a-HfO2 with a surface OH coverage of 6.7 per nm², reaction C6H4N3* + H* → benzotriazole at a full inhibitor layer of benzotriazole (bound by benzotriazole + OH* → C6H4N3* + H2O; 4.2 per nm²), 1.19 nm² cell | transition-state theory on HSE06-D3(BJ)//r2SCAN+rVV10 (remark: r2SCAN+rVV10 missed its lab check on layers' densities and losses; one patch of a glass that a learned potential made) | Arrhenius Ea of the forward reaction at 250 °C 0.29 eV | log10 of the forward reaction rate constant in s⁻¹, T = 250 °C 9.6 | log10 of the back-reaction rate constant in s⁻¹ at 250 °C 11.8 | Arrhenius-form activation energy for release of the gaseous product from the surface at 250 °C 0.96 eV | log10(k_des/s⁻¹) of the gaseous product at 250 °C 8.1